| crystal | symmetry | theory | remark | result |
|---|---|---|---|---|
| Au4SiO4 | No. 86 | SevenNet-l3i5+D3(BJ) (machine-learned potential) | doubtful: it relaxed to a cell whose proportions differ from the given one's by over 8% | polycrystalline shear modulus in the Voigt-Reuss-Hill approximation 19.65 GPa; E_VRH 55.67 GPa; stiffness matrix element C11 128.6 GPa; stiffness matrix element C12 89.24 GPa; stiffness matrix element C13 109.5 GPa; stiffness matrix element C33 145.9 GPa |
| Ba2SrZn3O6 | No. 5 | MACE-MPA-0 (machine-learned potential) | - | polycrystalline shear modulus in the Voigt-Reuss-Hill approximation 31.65 GPa; E_VRH 83.96 GPa; maximum phonon frequency at Γ (simulation cell) 564.1 1/cm; excess enthalpy over a mechanical mixture of P3121 BaZnO2 and P3121 SrZnO2 1.803 meV/atom; isotropic Poisson ratio (VRH) 0.326; isotropic aggregate VP 4.801 km/s |
| InGa3Al2P6 | No. 25 | PBEsol | - | polycrystalline shear modulus in the Voigt-Reuss-Hill approximation 45.98 GPa; E_VRH 116.2 GPa; isotropic Poisson ratio (VRH) 0.264; estimated Vickers hardness (empirical correlation) 6.942 GPa |
| Ca4Ag2BiSbS8 | No. 12 | PET-OMAD-S (machine-learned potential) | - | polycrystalline shear modulus in the Voigt-Reuss-Hill approximation 30.02 GPa; E_VRH 77.73 GPa; maximum phonon frequency at Γ (simulation cell) 279.2 1/cm; isotropic Poisson ratio (VRH) 0.295; isotropic aggregate VP 4.740 km/s; vt (polycrystal) 2.557 km/s |
| CdZn4S2Se3 | No. 160 | PET-OMat-S (machine-learned potential) | - | polycrystalline shear modulus in the Voigt-Reuss-Hill approximation 25.64 GPa; E_VRH 66.85 GPa; stiffness matrix element C11 95.62 GPa; stiffness matrix element C12 38.50 GPa; stiffness matrix element C13 33.50 GPa; stiffness matrix element C33 108.5 GPa |
| Nb5TiC6 | C2/m | PET-OMat-S (machine-learned potential) | - | polycrystalline shear modulus in the Voigt-Reuss-Hill approximation 160.2 GPa; E_VRH 404.1 GPa; isotropic Poisson ratio (VRH) 0.261; isotropic aggregate VP 8.301 km/s; vt (polycrystal) 4.718 km/s; elastic Debye temperature θD 697.1 K |
| Cs2InCl5 | I4mm | HSE06 | - | polycrystalline shear modulus in the Voigt-Reuss-Hill approximation 3.46 GPa; E_VRH 9.16 GPa; stiffness matrix element C11 13.23 GPa; stiffness matrix element C12 5.75 GPa; stiffness matrix element C13 6.76 GPa; stiffness matrix element C33 12.88 GPa |
| Zr2NbSi2 | No. 127 | SevenNet-l3i5 (machine-learned potential) | - | polycrystalline shear modulus in the Voigt-Reuss-Hill approximation 69.13 GPa; E_VRH 179.6 GPa; stiffness matrix element C11 234.3 GPa; stiffness matrix element C12 121.6 GPa; stiffness matrix element C13 104.0 GPa; stiffness matrix element C33 217.2 GPa |
| MgHfPd2 | Cmmm | MACE-MPA-0 (machine-learned potential) | - | polycrystalline shear modulus in the Voigt-Reuss-Hill approximation 31.94 GPa; E_VRH 84.26 GPa; stiffness matrix element C11 107.5 GPa; stiffness matrix element C12 70.60 GPa; stiffness matrix element C13 65.53 GPa; stiffness matrix element C33 87.49 GPa |
| CsRbLi2Cd2Te4 | No. 21 | PET-OMat-S (machine-learned potential) | - | polycrystalline shear modulus in the Voigt-Reuss-Hill approximation 8.74 GPa; E_VRH 22.46 GPa; maximum phonon frequency at Γ (simulation cell) 268.7 1/cm; excess enthalpy over a mechanical mixture of I-4m2 CsLiCdTe2 and I-4m2 RbLiCdTe2 1.215 meV/atom; isotropic Poisson ratio (VRH) 0.284; isotropic aggregate VP 2.495 km/s |
| Pd2Au2Cu | No. 12 | PBEsol | - | polycrystalline shear modulus in the Voigt-Reuss-Hill approximation 45.90 GPa; E_VRH 127.2 GPa; isotropic Poisson ratio (VRH) 0.385 |
| Hf5ScAu8 | No. 38 | PET-OMAD-S (machine-learned potential) | - | polycrystalline shear modulus in the Voigt-Reuss-Hill approximation 56.90 GPa; E_VRH 150.7 GPa; maximum phonon frequency at Γ (simulation cell) 233.8 1/cm; excess enthalpy over a mechanical mixture of I4/mmm Sc3Au4 and I4/mmm Hf3Au4 19.23 meV/atom; isotropic Poisson ratio (VRH) 0.325; isotropic aggregate VP 3.683 km/s |
| RhNi4 | I4/m | MACE-MPA-0 (machine-learned potential) | - | polycrystalline shear modulus in the Voigt-Reuss-Hill approximation 93.81 GPa; E_VRH 245.5 GPa; stiffness matrix element C11 315.1 GPa; stiffness matrix element C12 150.4 GPa; stiffness matrix element C13 174.8 GPa; stiffness matrix element C33 292.9 GPa |
| MoIr2Al | No. 123 | PET-OMAD-S (machine-learned potential) | - | polycrystalline shear modulus in the Voigt-Reuss-Hill approximation 153.1 GPa; E_VRH 386.0 GPa; stiffness matrix element C11 507.2 GPa; stiffness matrix element C12 119.4 GPa; stiffness matrix element C13 197.9 GPa; stiffness matrix element C33 380.6 GPa |
| Zr2V2MoIr | No. 63 | PET-OMAD-S (machine-learned potential) | - | polycrystalline shear modulus in the Voigt-Reuss-Hill approximation 47.56 GPa; E_VRH 130.5 GPa; maximum phonon frequency at Γ (simulation cell) 320.2 1/cm; excess enthalpy over a mechanical mixture of P63/mmc Zr2V3Ir and P63/mmc Zr2Mo3Ir -26.01 meV/atom; isotropic Poisson ratio (VRH) 0.372; isotropic aggregate VP 4.918 km/s |
| PtPdIn | No. 12 | PET-OMat-S (machine-learned potential) | - | polycrystalline shear modulus in the Voigt-Reuss-Hill approximation 46.05 GPa; E_VRH 125.1 GPa; isotropic Poisson ratio (VRH) 0.359; isotropic aggregate VP 3.935 km/s; vt (polycrystal) 1.846 km/s; elastic Debye temperature θD 240.4 K |
| Al5Sb3Se3 | No. 25 | PBEsol | - | polycrystalline shear modulus in the Voigt-Reuss-Hill approximation 18.53 GPa; E_VRH 47.23 GPa; isotropic Poisson ratio (VRH) 0.274 |
| Mg2RhNiSb2 | No. 72 | MACE-MPA-0 (machine-learned potential) | - | polycrystalline shear modulus in the Voigt-Reuss-Hill approximation 22.68 GPa; E_VRH 61.20 GPa; isotropic Poisson ratio (VRH) 0.349; isotropic aggregate VP 3.891 km/s; vt (polycrystal) 1.872 km/s; elastic Debye temperature θD 233.2 K |
| VMo3Ga2C2 | No. 156 | PET-MAD-S 1.6 (machine-learned potential) | - | polycrystalline shear modulus in the Voigt-Reuss-Hill approximation 84.61 GPa; E_VRH 218.0 GPa; stiffness matrix element C11 261.2 GPa; stiffness matrix element C12 102.3 GPa; stiffness matrix element C13 137.9 GPa; stiffness matrix element C33 268.8 GPa |
| Ti4Fe | No. 87 | MACE-MPA-0 (machine-learned potential) | - | polycrystalline shear modulus in the Voigt-Reuss-Hill approximation 35.65 GPa; E_VRH 98.13 GPa; stiffness matrix element C11 200.6 GPa; stiffness matrix element C12 105.2 GPa; stiffness matrix element C13 93.22 GPa; stiffness matrix element C33 204.8 GPa |
| Ni2MoGe3 | No. 26 | PET-OMat-S (machine-learned potential) | - | polycrystalline shear modulus in the Voigt-Reuss-Hill approximation 75.81 GPa; E_VRH 194.9 GPa; isotropic Poisson ratio (VRH) 0.285; isotropic aggregate VP 5.502 km/s; vt (polycrystal) 3.014 km/s; elastic Debye temperature θD 412.2 K |
| Ta4Nb4Co | No. 139 | PET-OMat-S (machine-learned potential) | - | polycrystalline shear modulus in the Voigt-Reuss-Hill approximation 37.55 GPa; E_VRH 105.5 GPa; stiffness matrix element C11 246.7 GPa; stiffness matrix element C12 145.6 GPa; stiffness matrix element C13 157.1 GPa; stiffness matrix element C33 244.1 GPa |
| YTaN2O | No. 26 | SevenNet-0 (machine-learned potential) | - | polycrystalline shear modulus in the Voigt-Reuss-Hill approximation 79.99 GPa; E_VRH 207.6 GPa; isotropic Poisson ratio (VRH) 0.297; isotropic aggregate VP 5.798 km/s; vt (polycrystal) 3.113 km/s; elastic Debye temperature θD 444.4 K |
| Sc6Ir3RhCu2 | No. 8 | SevenNet-0 (machine-learned potential) | - | polycrystalline shear modulus in the Voigt-Reuss-Hill approximation 23.05 GPa; E_VRH 65.10 GPa; maximum phonon frequency at Γ (simulation cell) 199.4 1/cm; excess enthalpy over a mechanical mixture of Cmmm Sc3Ir2Cu and Cmmm Sc3Rh2Cu -7.231 meV/atom; isotropic Poisson ratio (VRH) 0.412; isotropic aggregate VP 4.214 km/s |
| TiVGe | Pnma | PET-MAD-S 1.6 (machine-learned potential) | - | polycrystalline shear modulus in the Voigt-Reuss-Hill approximation 80.10 GPa; E_VRH 202.3 GPa; isotropic Poisson ratio (VRH) 0.263; isotropic aggregate VP 6.286 km/s; vt (polycrystal) 3.567 km/s; elastic Debye temperature θD 478.0 K |
| Nb3VB4 | No. 7 | PET-OMat-S (machine-learned potential) | - | polycrystalline shear modulus in the Voigt-Reuss-Hill approximation 192.2 GPa; E_VRH 463.0 GPa; maximum phonon frequency at Γ (simulation cell) 631.8 1/cm; excess enthalpy over a mechanical mixture of I41/amd VB and I41/amd NbB 46.65 meV/atom; isotropic Poisson ratio (VRH) 0.204; isotropic aggregate VP 8.583 km/s |
| Cd5ZnS5Te | Cm | MACE-MPA-0 (machine-learned potential) | - | polycrystalline shear modulus in the Voigt-Reuss-Hill approximation 13.70 GPa; E_VRH 37.45 GPa; isotropic Poisson ratio (VRH) 0.367 |
| Cs4Rb4TeSe3 | No. 107 | SevenNet-0 (machine-learned potential) | - | polycrystalline shear modulus in the Voigt-Reuss-Hill approximation 4.88 GPa; E_VRH 12.93 GPa; maximum phonon frequency at Γ (simulation cell) 82.91 1/cm; excess enthalpy over a mechanical mixture of P4/nmm CsRbTe and P4/nmm CsRbSe 5.404 meV/atom; isotropic Poisson ratio (VRH) 0.326; isotropic aggregate VP 2.349 km/s |
| Ag4Cu3Pd3 | No. 65 | SevenNet-0 (machine-learned potential) | - | polycrystalline shear modulus in the Voigt-Reuss-Hill approximation 25.15 GPa; E_VRH 70.56 GPa; maximum phonon frequency at Γ (simulation cell) 190.7 1/cm; isotropic Poisson ratio (VRH) 0.403; isotropic aggregate VP 3.894 km/s; vt (polycrystal) 1.573 km/s |
| CaSnSe2 | P4/mmm | r2SCAN | - | polycrystalline shear modulus in the Voigt-Reuss-Hill approximation 30.43 GPa; E_VRH 76.62 GPa; isotropic Poisson ratio (VRH) 0.259; isotropic aggregate VP 4.370 km/s; vt (polycrystal) 2.492 km/s; elastic Debye temperature θD 275.4 K |
| Co2CuPtNi3 | P-1 | MACE-MPA-0 (machine-learned potential) | - | polycrystalline shear modulus in the Voigt-Reuss-Hill approximation 90.53 GPa; E_VRH 235.4 GPa; maximum phonon frequency at Γ (simulation cell) 251.9 1/cm; excess enthalpy over a mechanical mixture of C2/m Co2Pt2Ni3 and C2/m Co2Cu2Ni3 -5.340 meV/atom; isotropic Poisson ratio (VRH) 0.300; isotropic aggregate VP 5.366 km/s |
| SnGe2C2Si7 | No. 8 | PET-OMat-S (machine-learned potential) | - | polycrystalline shear modulus in the Voigt-Reuss-Hill approximation 54.13 GPa; E_VRH 135.6 GPa; maximum phonon frequency at Γ (simulation cell) 702.3 1/cm; excess enthalpy over a mechanical mixture of Cm SnGe4Si7 and Cm SnC4Si7 56.07 meV/atom; isotropic Poisson ratio (VRH) 0.253; estimated Vickers hardness (empirical correlation) 8.173 GPa |